Compound; Space group; Case; Method; Remark; Result; expt.
orthorhombic Ti2NbCo4Ge4; Immm, orthorhombic; (010) biaxial strain, ε_∥ = +1.5%, ε_⊥ = 0; PBEsol; -; "electronic DOS in a window of about ±0.4 eV centered on the Fermi energy 0.789 states/eV per atom; energy difference ΔE with respect to the unstrained lattice 8.043 meV/atom; direction-averaged in-plane stress σ_ip (positive for tension) 6.283 GPa"; -
orthorhombic CH3SiNO; Pnma, orthorhombic; at p = 6 GPa; HSE06+D3(BJ); -; calculated electronic band gap 6.6 eV; -
Cs2NaNbOF5; I4mm; +1% uniaxial strain along [110]; r2SCAN; -; "electronic DOS in a window of about ±0.2 eV centered on the Fermi energy 0.547 states/eV per atom; energy difference ΔE with respect to the unstrained lattice 0.136 meV/atom; σ_uniaxial (tensile > 0) 0.429 GPa"; -
LuBiC3N6; R3; +1% biaxial strain in the (0001) plane; r2SCAN; doubtful; harmonic mean of the directional hole effective masses 1.901 m_0; -
Sr2Au2InGa5; C2; on the lattice of Sr2Zn2InGa5; r2SCAN; -; incompressibility 76 GPa; -
tetragonal Ca2TlGaN2; P4mm, tetragonal; -; r2SCAN; -; "ρ 6.034 g/cc; mean nearest-neighbour distance 2.126 Å; length of lattice vector a 3.647 Å; c 7.910 Å; average Tl-site bond length (first coordination sphere) 2.168 Å"; -
SrGa4Ge3; P4/mmm; -; PBEsol; -; electronic DOS in a window of about ±0.2 eV centered on the Fermi energy 0.410 states/eV per atom; -
MgGa2GeN4; Pmm2; -; r2SCAN; doubtful; harmonic mean of the directional hole effective masses 1.239 m_0; -
trigonal La3Y2LuO9; P3m1, trigonal; -1.5% (10-10) biaxial strain; PBEsol; -; calculated minimum direct band gap 3.407 eV; -
rhombohedral Sr2BiSbO6; R-3, rhombohedral; at p = 8 GPa; HSE06; -; "calculated minimum direct band gap 4.268 eV; harmonic mean of the directional hole effective masses 0.919 m_0"; -
monoclinic C14H8S2; P21/c, monoclinic; at p = 2 GPa; HSE06+D3; -; V/N 10 Å³/atom; -
orthorhombic SnPtO4; Cmmm, orthorhombic; -; PBEsol; without LO-TO splitting; maximum zone-center phonon frequency (no LO-TO splitting) 767 cm-1; -
monoclinic vanadium(III) bromide (VBr3); C2/m, monoclinic; ferromagnetic; r2SCAN+D3(BJ); -; "length of lattice vector a 6.371 Å; cell parameter along the b axis 11.05 Å; c 6.492 Å; ρ 4.459 g/cc; mean nearest-neighbour distance 2.535 Å; conventional unit-cell parameter β 108.7 deg"; VBr3 (R-3): density = 4.41 g/cm³ (X-ray density)
tetragonal Ba2CdO3; I4/mmm, tetragonal; -; HSE06; -; effective mass of electrons 0.39 m_0; -
rhombohedral ZnH12TeO9; R3, rhombohedral; -; PBEsol; -; V/N 9 Å³/atom; -
trigonal WTiSi2C4; P3m1, trigonal; P3m1 ordering, 40% unlike pairs; r2SCAN; -; V/N 12 Å³/atom; -
tetragonal CaIr2Sn7; I4/mmm, tetragonal; -; rev-vdW-DF2; doubtful: it includes the strain energy of another functional's geometry; heat of formation -0.1 eV/atom; -
zinc-blende InP; F-43m; +2.25% shear strain between [001] and [110]; HSE06; -; "calculated minimum direct band gap 1.323 eV; harmonic mean of the directional hole effective masses 0.196 m_0; energy difference ΔE with respect to the unstrained lattice 1.644 meV/atom; shear stress component 1.068 GPa"; "unstrained InP (F-43m): hole mass = 0.64 m_e (weighted average); unstrained InP (sphalerite, F-43m): band gap = 1.35 eV (at Γ)"
hexagonal Ti4GaAlN2; P-6m2, hexagonal; -; PET-OMat-S (machine-learned potential); -; V/N 13 Å³/atom; -
Hf8Co4As3P; Cm; -; HSE06; -; calculated electronic band gap 0.0 eV; -
cubic lithium persulfide (LiS); F-43m, cubic; -; LDA; -; "electronic DOS in a window of about ±0.2 eV centered on the Fermi energy 1.438 states/eV per atom; ⟨v_F⟩ 2.805 10⁵ m/s"; -
tetragonal FrLiHgS2; I-4m2, tetragonal; -; PET-MAD-S 1.6 (machine-learned potential); -; V/N 27 Å³/atom; -
rhombohedral HgAsP; R3m, rhombohedral; -; PET-OMAD-S (machine-learned potential); -; heat of formation 0.1 eV/atom; -
trigonal SiP2O6F2; P-3, trigonal; -0.75% (0001) biaxial strain; rev-vdW-DF2; doubtful; harmonic mean of the directional hole effective masses 2.932 m_0; -
hexagonal SnGe2; P6222, hexagonal; -; HSE06; -; electronic DOS in a window of about ±0.2 eV centered on the Fermi energy 0.440 states/eV per atom; -
rhombohedral Mg3Sc2O6; R3m, rhombohedral; -; r2SCAN; -; harmonic mean of the directional hole effective masses 1.408 m_0; -
rhombohedral SnAl2C; R-3m, rhombohedral; same cell size and shape as GaAl2C; LDA; -; calculated electronic band gap 0.0 eV; -
Zr3NbCN3; P4/mmm; -; PBEsol; -; heat of formation -1.5 eV/atom; -
CH3SnNO; Pnma; -; r2SCAN+D3(BJ); -; V/N 14 Å³/atom; -
tetragonal Al7PSb6; I-4m2, tetragonal; -; PBEsol; -; V/N 28 Å³/atom; -
CsVN2; Fd-3m; +1% uniaxial strain along [110]; PBEsol; -; "energy difference ΔE with respect to the unstrained lattice 0.651 meV/atom; σ_uniaxial (tensile > 0) 1.247 GPa"; -
tetragonal Mg4Pd3In; P4/mmm, tetragonal; uniaxially strained by -2.4% along [001]; rSCAN; -; electronic DOS in a window of about ±0.2 eV centered on the Fermi energy 0.323 states/eV per atom; -